DFT results

DFT-HSE06 predicts that columbite-type O₂Sn has an onset energy of strong light absorption (abs. coeff. 10/μm) of 4.924 eV, a reflectance at 589 nm of 10.39 %, an index of refraction at 589 nm of 1.951, an optical extinction coefficient at a wavelength of 589 nm of 0.000, an index of refraction at 193 nm of 2.170 and an optical extinction coefficient at a wavelength of 193 nm of 0.362. Measurements on O2Sn (tetragonal, P42/mnm) find a refractive index of 1.997 (293 K).

DFT-HSE06 predicts that Pb2ZnSn3S6 (C2/m) (on the lattice of Pb2CdSn3S6) has an onset energy of strong light absorption (abs. coeff. 10/μm) of 1.574 eV, a reflectance at 589 nm of 45.22 %, an index of refraction at 589 nm of 4.760, an optical extinction coefficient at a wavelength of 589 nm of 1.258, an index of refraction at 193 nm of 1.032 and an optical extinction coefficient at a wavelength of 193 nm of 2.047.